Simulation summary

trivalent silicon defect bonded to three oxygen atoms near the SiO2/Si(001) interface in model 4, 3.3 Å into the amorphous SiO2 from interface 1, total charge 0, reaction: Si• + HF → Si-F + H / r2SCAN + harmonic transition-state theory (remark: one path at one site in one model; the released atom ends up bonded, not free; the reactants have a lower arrangement; only H's modes are counted, with one too many at the saddle; no tunnelling; not checked against measurements) / kinetic isotope effect on the forward rate, hydrogen over deuterium (at 125 °C) 2.0 / kinetic isotope effect on the forward rate, hydrogen over deuterium (at 400 °C) 1.5